When the aqueous half-reaction [TiOF2(OH)2]²⁻ + H2O + H⁺ + e⁻ ⇌ [TiF2(OH)3(H2O)]²⁻ is calculated with r2SCAN-D4/SMD//B3LYP-D4 with 12 explicit outer waters (remark: the method's mean absolute error on like measurements is 0.30 V), the standard reduction potential vs SHE is -1.12 V.
We ran ωB97M-V/C-PCM//B3LYP-D4 with no outer waters and a literature proton hydration energy on the aqueous half-reaction [Ru(NH3)4(H2O)2]⁴⁺ + e⁻ ⇌ [Ru(NH3)4(H2O)2]³⁺ (remark: the same calculation in ωB97M-V/SMD missed its lab check) and found that its standard reduction potential vs SHE is 3.45 V.
When the aqueous half-reaction [WO2F(OH)(H2O)2] + e⁻ ⇌ [WOF(OH)3]⁻ + H2O is calculated with r2SCAN-D4/SMD//B3LYP-D4 with 12 explicit outer waters (remark: the method's mean absolute error on like measurements is 0.30 V), the standard reduction potential vs SHE is -0.91 V.
We ran ωB97M-V/SMD//B3LYP-D4 with 12 explicit outer waters on the aqueous reduction reaction [Cu(C2H4NO2)(H2O)3]⁺ + e⁻ ⟶ [Cu(C2H4NO2)(H2O)] + 2 H2O (ligand, in any protonation state: acetohydroxamate) (remark: the method's mean absolute error on like measurements is 0.19 V) and found that its standard reduction potential vs SHE is 0.00 V.
We ran PBE0-D3(BJ)/SMD//B3LYP-D4 with no outer waters and a literature proton hydration energy on the [Fe(CN)2(H2O)4]⁺(aq)/[Fe(CN)2(H2O)4](aq) half-cell (ligand, in any protonation state: cyanide) (remark: the same calculation in ωB97M-V/SMD missed its lab check; the method's mean absolute error on like measurements is 0.38 V) and found that its standard reduction potential vs SHE is 1.50 V.
When the aqueous half-reaction [VOF(OH)(H2O)3] + H⁺ + e⁻ ⇌ [VF(OH)2(H2O)3] is calculated with ωB97M-V/C-PCM//B3LYP-D4 with no outer waters (remark: the same calculation in ωB97M-V/SMD missed its lab check), the standard reduction potential vs SHE is 0.57 V.